YTa3N4 (P63/mmc) | r²SCAN | magnetic moment per atom: 0.0 μB/atom